Computed values

Compound, Symmetry, Method, Result
LiIn(IO3)4, "P-1, #2", r²SCAN+rVV10, hole mass (at 17° from the normal to the bc plane) 2.5 m_e; hole mass (at 15° from c) 8.0 m_e; hole mass (at 9° from the normal to the ac plane) 16 m_e
RbAlCl4, "Pnma, #62", r²SCAN+rVV10, nearest neighbours (Al–Cl) 2.14 Å; nearest neighbours (Rb–Cl) 3.30 Å
CaCoSi3, "I4mm, #107", r2SCAN meta-GGA, quadrupole coupling size (Co) 12.4 MHz; highest NQR line (Co) 2.65 MHz
Pt3Se2, "R32, #155", r2SCAN meta-GGA, field gradient Vzz (Se) 3.67 ×10²¹ V/m²; field gradient's asymmetry (Se) 0.00